Calculated properties

1. N2O2Te3 (C2/c): rVV10 (remark: doubtful) volume per atom 18.5 Å³/atom
2. CdS3Zn2 (P6_3mc): LDA formation enthalpy -0.82 eV/atom